formula	system	theory	remark	electronic free energy relative to AbA BaB stacking with 3×10¹³ holes per cm² [meV per unit cell]	electronic free energy relative to AbA BaB stacking with 1×10¹³ holes per cm² [meV per unit cell]	electronic free energy relative to AbA BaB stacking with 0.3×10¹³ holes per cm² [meV per unit cell]	electronic free energy relative to AbA BaB stacking with no carriers [meV per unit cell]	electronic free energy relative to AbA BaB stacking with 0.3×10¹³ electrons per cm² [meV per unit cell]	electronic free energy relative to AbA BaB stacking with 1×10¹³ electrons per cm² [meV per unit cell]
antiparallel bilayer of WS2 on MoS2 midway between AbA BaB and AbA CbC stacking	sites lettered from the bottom, anions in capitals, strained to a common lattice, doped by two symmetric gates, carriers at 300 K, atoms held fixed	rev-vdW-DF2 with spin-orbit coupling	not checked against measurements	22.46	22.00	21.76	21.65	21.67	21.76
H-stacked MoSe2-on-WSe2 bilayer in metal-over-metal (AbA CbC) registry	sites lettered from the bottom, anions in capitals, strained to a common lattice, doped by two symmetric gates, carriers at 300 K, atoms held fixed	rev-vdW-DF2	not checked against measurements	25.59	25.23	25.06	24.98	25.09	25.34